crystal & system & theory & remark & result \\
\hline
dimer-reconstructed Si(100)-(2×1) surface with each dimer atom capped by one Cl & etch step (*Si)2(*SiCl)SiCl → the surface without it + SiCl2(g) (SiCl2 leaving, with its neighbour's Cl), periodic surface cell, 1.18 nm² in area & r2SCAN+rVV10 & - & zero-point correction to the activation barrier -0.11 eV \\
OH-terminated α-quartz SiO2(0001) (9.7 geminal silanols/nm²) & etch step (*O)2Si(OH)2 + HF(g) + NH3(g) → (*O)SiF(OH)2 + *OH + NH3(g) (HF breaking the Si-O back bond, with NH3 as the proton's relay), periodic surface cell, 1.44 nm² in area & r2SCAN+rVV10 & - & zero-point correction to the activation barrier (from the adsorbed state) 0.13 eV; zero-point correction to the transition-state energy (relative to the separated reactants) 0.29 eV; zero-point correction to the co-adsorption energy of both molecules before reaction 0.16 eV; zero-point correction to the reaction energy (from the separated reactants to the separated products) 0.10 eV \\
non-crystalline Si3N4 with areal densities of 4.3 fluorine atoms/nm² and 4.3 NH groups/nm² & etch step (*N)3SiF + HCl(g) → (*N)2SiClF + *NH (HCl breaking the Si-N back bond), site: Si, initial bonds: F 1.58 Å, N 1.73 Å, N 1.77 Å, N 1.80 Å, bond broken: 1.77 Å, cell area: 1.16 nm² & r2SCAN+rVV10 & one patch of a glass that a learned potential made; one site of one small amorphous model; the saddle covers only a later part of the step; the surface is metastable, as it has a lower form & zero-point correction to the activation barrier (from the adsorbed state) 0.08 eV; zero-point correction to the transition-state energy (relative to the separated reactants) 0.12 eV \\
otherwise H-covered GaN(0001) & reaction Ga(CH3)3(g) + NH2* → NH(Ga(CH3)2)* + CH4(g) (exchange with a surface group; the two bonds swap partners) at a surface Ga atom, H on three top atoms in four, a neighbouring Ga bears H, 1.05 nm² cell & r2SCAN+rVV10 & other bonds change too; the surface rearranged as it relaxed & zero-point correction to the activation barrier (from the start of the path) -0.18 eV; zero-point correction to the transition-state energy (relative to the separated reactants) -0.09 eV; zero-point correction to the reaction energy (from the separated reactants to the separated products) -0.03 eV \\